Computed values

monoclinic ordered BeZn2SeTe0.5S1.5 (space group Cm, monoclinic)
functional: r²SCAN+SOC
remark: doubtful: it includes the strain energy of another functional's geometry
mixing energy relative to BeZn2SeTe2 and BeZn2SeS2 in the P3m1 structure: 5.322 meV/atom